{"compound": "Tb2GeTaN5", "space_group": "Cmc21", "method": "r2SCAN shifted to the HSE06 gap", "remark": "4f levels left out", "calculated E_onset − Eg [eV]": 0.50, "photon energy hν at the 10 per micron onset of direct absorption [eV]": 2.69, "direct contribution to the absorption coefficient at 589 nm [per μm]": 4.9, "ideal solar cell efficiency for a 0.5 μm thick absorber with direct absorption only [%]": 20.1}
{"compound": "Ba2MgF6", "space_group": "P-3m1", "method": "r2SCAN shifted to the HSE06 gap", "photon energy hν at the 1 per micron onset of direct absorption [eV]": 9.87, "calculated E_onset − Eg [eV]": 0.30, "photon energy hν at the 10 per micron onset of direct absorption [eV]": 10.07, "direct contribution to the absorption coefficient at 589 nm [per μm]": 0.00, "ideal solar cell efficiency for a 0.5 μm thick absorber with direct absorption only [%]": 0.0}
{"compound": "C18H16FNO", "space_group": "P2_1", "method": "r2SCAN+rVV10", "number of electrons in occupied 2p states per C atom": 2.8, "barycentre of the filled part of the C 2p band referenced to the valence band edge Ev [eV]": -4.71, "number of electrons in occupied 1s states per H atom": 0.7, "barycentre of the filled part of the H 1s band referenced to the valence band edge Ev [eV]": -5.50, "number of electrons in occupied 2p states per O atom": 4.3, "barycentre of the filled part of the O 2p band referenced to the valence band edge Ev [eV]": -3.90}
{"compound": "PdPt3Cu2", "space_group": "P-3m1", "method": "DFT-r2SCAN", "number of electrons in occupied 4d states per Pd atom": 9.2, "centre of gravity of the occupied Pd 4d states with respect to the Fermi energy [eV]": -2.58, "number of electrons in occupied 5d states per Pt atom": 9.0, "centre of gravity of the occupied Pt 5d states with respect to the Fermi energy [eV]": -3.34, "number of electrons in occupied 3d states per Cu atom": 9.8, "centre of gravity of the occupied Cu 3d states with respect to the Fermi energy [eV]": -2.27}
{"compound": "Cs2Ac2Ti3O10", "space_group": "I4/mmm", "method": "DFT-r2SCAN", "calculated bandgap [eV]": 2.35}
{"compound": "Au3Zn", "space_group": "I4/mmm", "method": "DFT-r2SCAN", "distance between the nearest gold and zinc atoms [Å]": 2.83, "Au–Au nearest-neighbor distance [Å]": 2.84}
{"compound": "Ca2RhSn2", "space_group": "C2/m", "method": "DFT-r2SCAN", "CIELAB lightness L*": 74, "a* (CIELAB colour)": 0.00, "CIELAB b* (+ yellow, − blue)": 1, "CIELAB chroma": 1}
{"compound": "Sr2Pt4CuSb3", "space_group": "P-4m2", "method": "DFT-r2SCAN", "cell volume per atom [Å³ per atom]": 22.1}